DFT results

B2 NiHf (Pm-3m) | DFT (LDA) | near-Fermi-level density of states (DOS, window half-width ≈ 0.2 eV) 0.892 states/eV per atom | avg. Fermi velocity vF 4.887 10⁵ m/s